Computed values

Task: estimate the DFT (PBEsol) result for CaYPd4In2 [P-6m2].
Answer: C33 120.1 GPa, C44 30.15 GPa, Voigt-Reuss-Hill Poisson ratio ν_VRH 0.338, longitudinal wave velocity of the polycrystalline aggregate 4.098 km s⁻¹, transverse sound velocity vt of the polycrystalline aggregate 2.026 km s⁻¹ and Debye temperature ΘD from the average sound velocity 249.9 K

Task: estimate the DFT-LDA result for In2AlPSb2 [I-4m2].
Answer: C33 83.15 GPa, C44 36.67 GPa, Voigt-Reuss-Hill Poisson ratio ν_VRH 0.284, empirical Vickers hardness estimate 4.292 GPa, longitudinal wave velocity of the polycrystalline aggregate 4.322 km s⁻¹ and transverse sound velocity vt of the polycrystalline aggregate 2.373 km s⁻¹

Task: estimate the DFT (PBEsol) result for Sc3HfSn2C2 [P3m1].
Answer: C33 212.9 GPa, C44 68.97 GPa, Voigt-Reuss-Hill Poisson ratio ν_VRH 0.219, longitudinal wave velocity of the polycrystalline aggregate 5.595 km s⁻¹, transverse sound velocity vt of the polycrystalline aggregate 3.355 km s⁻¹ and Debye temperature ΘD from the average sound velocity 425.5 K

Task: estimate the DFT-LDA result for CsKTe [R-3m].
Answer: C33 22.77 GPa, C44 5.43 GPa, Voigt-Reuss-Hill Poisson ratio ν_VRH 0.338, longitudinal wave velocity of the polycrystalline aggregate 2.452 km s⁻¹, transverse sound velocity vt of the polycrystalline aggregate 1.215 km s⁻¹ and Debye temperature ΘD from the average sound velocity 111.5 K

Q: What does DFT (PBEsol) give for MgCuZn2 [P6_3/mmc]?
A: The C33 is 135.3 GPa, the C44 is 47.66 GPa, the Voigt-Reuss-Hill Poisson ratio ν_VRH is 0.299, the longitudinal wave velocity of the polycrystalline aggregate is 4.723 km s⁻¹, the transverse sound velocity vt of the polycrystalline aggregate is 2.528 km s⁻¹ and the Debye temperature ΘD from the average sound velocity is 339.4 K.

Q: What does DFT (PBEsol) give for SrRhGe3 [I4mm]?
A: The C33 is 151.8 GPa, the C44 is 40.61 GPa, the direction-averaged Drude plasma frequency is 4.179 eV, the ħω_p,ab is 3.913 eV, the c-axis unscreened plasma energy is 4.665 eV and the orientation-averaged ρλ product is 18.31 10⁻¹⁶ Ω m².

Task: estimate the DFT (PBEsol) result for MoRu3Cu2 [P4/mmm].
Answer: C33 264.1 GPa, C44 161.3 GPa, direction-averaged Drude plasma frequency 6.236 eV, ħω_p,ab 6.933 eV, c-axis unscreened plasma energy 4.531 eV and orientation-averaged ρλ product 5.347 10⁻¹⁶ Ω m²

Task: estimate the DFT (PBEsol) result for Ba2MgB2O6 [R-3m].
Answer: C33 109.8 GPa, C44 10.48 GPa, Voigt-Reuss-Hill Poisson ratio ν_VRH 0.398, longitudinal wave velocity of the polycrystalline aggregate 5.001 km s⁻¹, transverse sound velocity vt of the polycrystalline aggregate 2.060 km s⁻¹ and Debye temperature ΘD from the average sound velocity 301.6 K

Task: estimate the HSE06 hybrid DFT result for Rb2GaF5 [P4/mmm].
Answer: C33 91.09 GPa, C44 10.91 GPa, Voigt-Reuss-Hill Poisson ratio ν_VRH 0.271, longitudinal wave velocity of the polycrystalline aggregate 3.416 km s⁻¹, transverse sound velocity vt of the polycrystalline aggregate 1.915 km s⁻¹ and Debye temperature ΘD from the average sound velocity 236.2 K

Task: estimate the DFT (PBEsol) result for Ta6C3N [R3].
Answer: C33 470.4 GPa, C44 135.0 GPa, Voigt-Reuss-Hill Poisson ratio ν_VRH 0.300, longitudinal wave velocity of the polycrystalline aggregate 5.704 km s⁻¹, transverse sound velocity vt of the polycrystalline aggregate 3.050 km s⁻¹ and Debye temperature ΘD from the average sound velocity 437.4 K

Task: estimate the DFT (PBEsol) result for HfNi6Ga [P4/mmm].
Answer: C33 266.7 GPa, C44 129.4 GPa, Voigt-Reuss-Hill Poisson ratio ν_VRH 0.311, longitudinal wave velocity of the polycrystalline aggregate 5.508 km s⁻¹, transverse sound velocity vt of the polycrystalline aggregate 2.884 km s⁻¹ and Debye temperature ΘD from the average sound velocity 423.0 K

Task: estimate the DFT (PBEsol) result for Hf2WB2 [P4/mbm].
Answer: C33 398.1 GPa, C44 186.6 GPa, Voigt-Reuss-Hill Poisson ratio ν_VRH 0.216, longitudinal wave velocity of the polycrystalline aggregate 5.562 km s⁻¹, transverse sound velocity vt of the polycrystalline aggregate 3.347 km s⁻¹ and Debye temperature ΘD from the average sound velocity 467.8 K